| formula | symmetry | case | functional | volume [Å³ per atom] |
|---|---|---|---|---|
| Rb2HgF6 | Fm-3m | +0.8% uniaxial strain along [001] | r2SCAN | 17.7 |
| PbCd3S4 | Pm | - | PET-OMat-S (machine-learned potential) | 28.4 |